Within r2SCAN, the I$_{2}$ stacking fault on (0001) in AlN (aluminum nitride) in P6$_{3}$mc (with 10×10²⁰ free electrons per cm³) (remark: not checked against measurements) is found to have a planar fault energy of -37.2 mJ/m². Within LDA on r2SCAN geometries, the intrinsic SF on (111) in BAs (boron arsenide) in F$\bar{4}$3m (with 2×10²⁰ free holes per cm³) (remark: not checked against measurements) is found to have a planar fault energy of 27.9 mJ/m². Within LDA on r2SCAN geometries, the (112) antiphase boundary in BN (boron nitride) in F$\bar{4}$3m (mean of two inequivalent boundaries) (remark: not checked against measurements; the two boundaries charge each other, so it depends on their spacing) is found to have a planar fault energy of 7616 mJ/m². The intrinsic SF on (111) in Al (aluminum) in Fm$\bar{3}$m (in a short supercell) was studied in RPBE on r2SCAN geometries (remark: the same calculation in r2SCAN missed its lab check on alloys), where its planar fault energy equals 118 mJ/m². Within LDA on r2SCAN geometries, the coherent twin boundary with (111) as the twin plane in Rh (rhodium metal) in Fm$\bar{3}$m (under 3% tensile strain along the plane's normal, counting the work against that constant stress) (remark: not checked against measurements) is found to have a planar fault energy of 105 mJ/m². The coherent twin boundary with (111) as the twin plane in GaN (gallium nitride) in F$\bar{4}$3m (a rotation twin) was studied in r2SCAN (remark: not checked against measurements), where its planar fault energy equals -27.3 mJ/m² and its unrelaxed fault energy equals -27.1 mJ/m². The I$_{2}$ stacking fault on (0001) in Zr (zirconium) in P6$_{3}$/mmc (under 2% tensile biaxial strain in the plane) was studied in RPBE on r2SCAN geometries (remark: not checked against measurements), where its planar fault energy equals 245 mJ/m². The extrinsic stacking fault (ESF) on (111) in GaSb (gallium antimonide) in F$\bar{4}$3m was studied in r2SCAN (remark: not checked against measurements), where its planar fault energy equals 46.3 mJ/m² and its unrelaxed fault energy equals 48.0 mJ/m². The coherent twin boundary with (112) as the twin plane in V (vanadium) in Im$\bar{3}$m (after sliding sideways from the ideal structure) was studied in RPBE on r2SCAN geometries (remark: not checked against measurements), where its planar fault energy equals 223 mJ/m². The growth-type intrinsic stacking fault (I1) on (0001) in Ru (ruthenium) in P6$_{3}$/mmc (under 2% tensile biaxial strain in the plane) was studied in RPBE on r2SCAN geometries (remark: not checked against measurements), where its planar fault energy equals 338 mJ/m². Within r2SCAN, the (001) antiphase boundary in Ni$_{3}$Ga in Pm$\bar{3}$m (with a shift of 1/2[110]) (remark: this method missed its lab check) is found to have a planar fault energy of -14.6 mJ/m². The coherent twin boundary with (111) as the twin plane in Cu (copper) in Fm$\bar{3}$m (under 3% tensile strain along the plane's normal, counting the work against that constant stress) was studied in RPBE on r2SCAN geometries (remark: not checked against measurements), where its planar fault energy equals 15.5 mJ/m². The intrinsic SF on (111) in AlSb (aluminum antimonide) in F$\bar{4}$3m (under 2% tensile biaxial strain in the plane) was studied in PBEsol on r2SCAN geometries (remark: not checked against measurements), where its planar fault energy equals 32.5 mJ/m². The growth-type intrinsic stacking fault (I1) on (0001) in InN (indium nitride) in P6$_{3}$mc (with 10×10²⁰ free electrons per cm³) was studied in HSE06 on r2SCAN geometries (remark: not checked against measurements; the cell has little or no gap), where its planar fault energy equals 43.6 mJ/m². the intrinsic stacking fault on (111) in a random diamond-cubic Ge0.833Sn0.167 alloy (without segregation) was studied in PBEsol on r2SCAN geometries (remark: the same calculation in r2SCAN missed its lab check), where its planar fault energy equals 64.6 mJ/m². The intrinsic SF on (111) in GaP (gallium phosphide) in F$\bar{4}$3m (with 10×10²⁰ free holes per cm³) was studied in LDA on r2SCAN geometries (remark: not checked against measurements), where its planar fault energy equals 38.2 mJ/m².